Within r²SCAN, FeSr2SbO6 [C2/m] is found to have a ΔHf of -2.39 eV per atom. Within optB86b-vdW, PaSe2Cl [P21/m] is found to have a ρ_calc of 6.76 g cm⁻³. Within r2SCAN+rVV10, MoO2Br2 [Cm] is found to have a ρ_calc of 4.02 g cm⁻³ and an atomisation energy per atom of 4.34 eV per atom. CsGaSnTe4 [P2] was studied in r2SCAN+rVV10, where its ΔHf equals -0.51 eV per atom.